Calculations on Tl3Ho2ScSe6 [C2/m] with r2SCAN+rVV10 yield a distance to the next valence band of 0.98 eV. With DFT (r2SCAN), we obtain for Fr2HoAgF6 [Fm-3m] a distance to the next valence band of 0.00 eV.